Computed values

GaAl2N3 (space group #164), +1.2% biaxial strain in the (10-10) plane by DFT-PBEsol → strain-induced change in total energy 4.398 meV/atom, average in-plane stress (σxx + σyy)/2 (tensile > 0) 6.783 GPa
BaCaHf2O6 (space group #123), at 10 GPa by DFT-PBEsol → me* 0.45 m_e